First-principles data

harmonic transition-state theory on r2SCAN+rVV10//rev-vdW-DF2 run on elementary step CF₃C(O)₂CC(CF₃)O* + * → CF₃C(O)CC(CF₃)O* + O* on Ir(100) (remark: the same calculation in rev-vdW-DF2 missed its lab check on barriers) finished: base-10 logarithm of the forward reaction rate constant in s⁻¹ at 200 °C = 10.3, base-10 logarithm of the forward reaction rate constant in s⁻¹ at 300 °C = 10.9, base-10 logarithm of the forward reaction rate constant in s⁻¹ at 400 °C = 11.3, log10(k_rev/s⁻¹) at 300 °C, per site at unit coverages = 4.3